DFT results

- a-Ta2O5, reaction Ta-O + H2O → Ta-OH + H-O of one molecule with one Ta-O bond, at one 1.92 Å bond picked for a low product, with the attacked Ta bonded to 6 O, and the leaving O to 2 Ta at an angle of 143° to the bond, with the molecule beside it, before it reacts: r2SCAN+rVV10 (remark: a learned potential made the glass; other bonds change too) net charge on the attacked Ta by Bader partitioning 2.98 e, AIM charge on the departing oxygen atom -1.19 e, QTAIM charge of the molecule's O atom -1.31 e, Bader effective charge of the H atom that undergoes transfer 0.67 e